DFT results

Task: estimate the DFT-LDA result for an atomically thin sheet of ordered Sn$_{0.5}$Ge$_{0.5}$Bi$_{2}$Te$_{4}$ (space group #12) (1-layer slab).
Answer: electron affinity 4.56 eV

Task: estimate the GGA-PBE result for the (110) surface of HfZrN2 (space group P4/mmm) (4.6 Å film).
Answer: density of states within about 0.2 eV of the Fermi level 0.509 states/eV per atom

Task: estimate the PBEsol+D3 result for an atomically thin sheet of CuGaI$_{4}$ (space group #12) (2-layer).
Answer: calculated band gap 0.00 eV

Q: What does MACE-MPA-0 (machine-learned potential) give for a (110)-oriented surface of CsCl-type ruthenium monosilicide (space group #221) (10.2 Å thick film)?
A: The surface energy is 1.70 J/m².

Task: estimate the DFT-LDA result for a neutral Fe-on-P antisite in FePI (space group Pmn21) (24-atom cell) (remark: doubtful).
Answer: net spin moment of the cell 3 μB

Task: estimate the GGA-PBEsol result for the (110) surface of GeCSi4 (space group P-1) (13.8 Å film).
Answer: mean distance to the nearest neighbour 2.006 Å, distance between the film's outermost nuclei 13.28 Å and shortest distance between two atoms 1.880 Å

Task: estimate the r²SCAN+D4 result for ordered Cd$_{0.5}$Zn$_{0.5}$S$_{0.75}$Se$_{0.25}$ (space group #156).
Answer: calculated widest gap near the Fermi level 1.351 eV and calculated gap between filled and empty levels 1.351 eV

Q: What does GGA-PBE give for a (010)-oriented surface of TiB (titanium monoboride) (space group #62) (9.1 Å thick film)?
A: The calculated band gap is 0.00 eV.
Experiment gives bulk TiB (Pnma) a band gap of 0 eV (a metal, no gap).

Q: What does GGA-PBEsol give for Si at the Al position in KAlGeO$_{4}$ (space group #159) (dopant: Si, 25%)?
A: The lattice constant a is 5.283 Å, the lattice constant c is 8.841 Å, the mean distance from the doped site to its 4 nearest neighbours is 1.639 Å and the change in volume per atom is -0.781 %.

Q: What does r²SCAN give for C at the B position (7-fold site) in oP10-iron tetraboride (dopant: C, 12.5%)?
A: The lattice constant a is 4.640 Å, the lattice constant b is 5.237 Å, the lattice constant c is 2.894 Å, the mean distance from the doped site to its 7 nearest neighbours is 1.911 Å and the change in volume per atom is -1.222 %.

Q: What does DFT-LDA give for a (100)-oriented surface of ZrO$_{2}$ (zirconium oxide) (space group #137) (7.2 Å thick film)?
A: The ionization energy is 6.20 eV.

Q: What does r²SCAN give for a (001)-oriented surface of beta-silver(I) telluride (space group #14) (11.4 Å thick film) (remark: doubtful: the gap is so narrow that the bands may be crossed or inverted)?
A: The calculated smallest direct gap is 0.142 eV.

Q: What does GGA-PBE give for a (010)-oriented surface of Ti$_{5}$CN$_{4}$ (space group #71) (8.5 Å thick film)?
A: The surface energy is 1.31 J/m².

Q: What does GGA-PBEsol give for the (100) surface of Hg3S2Se (space group I-4m2) (6.3 Å film)?
A: The ionization energy is 5.39 eV.

Q: What does GGA-PBEsol give for a (10$\bar{1}$0)-oriented film of Al$_{6}$C$_{3}$SeS$_{2}$ (approximately 10 Å in thickness, {11-20}-oriented in the parent hexagonal frame, indium in place of the outermost aluminum)?
A: The ionization energy is 4.57 eV.

Q: What does DFT-LDA give for a (010)-oriented surface of ScNbSi$_{2}$ (space group #26) (15.6 Å thick film)?
A: The density of states within about 0.2 eV of the Fermi level is 0.551 states/eV per atom.

Task: estimate the GGA-PBEsol result for a (100)-oriented surface of β-GaAlO$_{3}$ (11.9 Å thick film).
Answer: ionization energy 7.17 eV

Q: What does GGA-PBE give for a (10$\bar{1}$0)-oriented surface of WCu$_{5}$ (space group #182) (7.8 Å thick film)?
A: The mean distance to the nearest neighbour is 2.490 Å, the distance between the film's outermost nuclei is 6.686 Å and the shortest distance between two atoms is 2.462 Å.

Task: estimate the GGA-PBE result for a (10$\bar{1}$0)-oriented surface of Sc$_{2}$InN$_{3}$ (space group #164) (8.5 Å thick film).
Answer: ionization energy 3.71 eV

Task: estimate the GGA-PBEsol result for ordered Mg$_{1.5}$Zn$_{0.5}$Si$_{0.5}$Ge$_{0.5}$O$_{4}$ (space group #156).
Answer: static dielectric constant 10.0

Q: What does optB88-vdW give for a (111)-oriented surface of antifluorite dimagnesium stannide (11.7 Å thick film)?
A: The surface energy is 0.59 J/m².

Q: What does SevenNet-l3i5 (machine-learned potential) give for a (111)-oriented surface of Sr$_{2}$FeH$_{6}$ (space group #225) (12.9 Å thick film)?
A: The surface energy is 0.25 J/m².

Task: estimate the r²SCAN result for SnSiGeO$_{6}$ (space group #1).
Answer: electron effective mass 0.48 electron masses

Q: What does GFN1-xTB (tight binding) give for a neutral S-on-Se antisite in W2S3Se (space group Pmn21) (24-atom cell)?
A: The calculated widest gap near the Fermi level is 1.638 eV and the calculated gap between filled and empty levels is 1.638 eV.